Calculated properties

BEEF-vdW run on TaTiPtAl3 (space group P63mc) finished: cell volume per atom = 15.7 Å³ per atom
PET-OMAD-S (machine-learned potential) run on Y3Pd2Cd4 (space group C2/m) (remark: doubtful: it relaxed to a cell whose proportions differ from the given one's by over 8%) finished: cell volume per atom = 22.0 Å³ per atom
PET-OMat-S (machine-learned potential) run on ordered Zr0.25Ti0.75TaGe (space group Amm2) finished: cell volume per atom = 17.7 Å³ per atom
MACE-MPA-0 (machine-learned potential) run on ZrPd2Zn2 (space group P4/mbm) finished: cell volume per atom = 16.0 Å³ per atom
N12 run on Fe3Co3NiPt (space group C2/m) finished: cell volume per atom = 11.5 Å³ per atom
PET-MAD-S 1.6 (machine-learned potential) run on V6Mo (space group C2/m) finished: cell volume per atom = 13.8 Å³ per atom
PBEsol run on Lu2Sc2Cu4O4SeS3 (space group I4mm) finished: cell volume per atom = 14.0 Å³ per atom
r²SCAN+rVV10 run on BaMnAs2O8 (space group C2/m) (remark: not the ground state) finished: cell volume per atom = 13.6 Å³ per atom
r2SCAN run on RhPd8 (space group I4/mmm) finished: cell volume per atom = 14.8 Å³ per atom
MACE-MPA-0 (machine-learned potential) run on Ti3Pd4In2 (space group P-3m1) finished: cell volume per atom = 16.8 Å³ per atom
HISS run on CeAu4ZnGa (space group I-4m2) finished: cell volume per atom = 19.0 Å³ per atom
rev-vdW-DF2 run on ordered BiInS0.5Te2.5 (space group P2/m) finished: cell volume per atom = 31.5 Å³ per atom